Calculated properties

The C(O)-La(Hf) complex in ordered Hf0.5Zr0.5O2 (space group Pc, monoclinic) (polar orthorhombic phase, Hf and Zr in alternate (001) planes, charge 0, spin 1/2, on the O site with 2 Hf and 2 Zr at a mean 2.19 Å, about C1 symmetry, nucleus: Zr with 6 O at 2.05 to 2.18 Å and 1 C at 2.59 Å, 2.59 Å from the atom with the most spin) was studied in r2SCAN on HSE06 geometries (remark: this charge is never the stable one), where its e²qQ/h (⁹¹Zr) equals -27.0 MHz and its net unpaired spin inside the atomic Voronoi polyhedron equals 0.075 electrons.
Cl on O's site next to interstitial F in monoclinic ZrO2 (space group P21/c) (charge +1, spin 1/2, on the O site with 3 Zr at a mean 2.09 Å, about C1 symmetry, nucleus: Zr with 7 O at 2.04 to 2.36 Å and 1 Cl at 2.92 Å, 2.18 Å from the atom with the most spin) was studied in PBEsol on HSE06 geometries (remark: this charge is never the stable one), where its e²qQ/h (⁹¹Zr) equals 23.9 MHz and its net unpaired spin inside the atomic Voronoi polyhedron equals -0.010 electrons.
Within PBEsol on HSE06 geometries, Zr on Hf's site next to Zr on Hf's site in monoclinic HfO2 (space group P21/c) (charge -1, spin 1/2, about C1 symmetry, nucleus: Zr with 7 O at 2.09 to 2.30 Å, part of the defect and with the most spin) (remark: not checked against measurements) is found to have an e²qQ/h (⁹¹Zr) of -17.3 MHz.
F on O's site next to P on Si's site in ZrSiO4 (space group I41/amd) (charge -1, spin 1/2, about C1 symmetry, nucleus: Zr with 7 O at 2.14 to 2.33 Å and 1 F at 2.18 Å, with the most spin) was studied in DFT-HSE06 (remark: not checked against measurements; this charge is never the stable one), where its e²qQ/h (⁹¹Zr) equals -26.4 MHz and its electric field gradient asymmetry parameter equals 0.43.